DFT results

[PBEsol on HSE06 geometries] α-GaN, V_Ga–S_N, charge +1, spin 3/2, about C3v symmetry, nucleus: Ga with 4 N at 1.94 to 1.98 Å, 4.95 Å from the atom with the most spin (remark: the ground state is unsure): quadrupole coupling eQVzz/h of ⁶⁹Ga = 7.57 MHz, net spin on the atom (in its Voronoi cell) = 0.000 electrons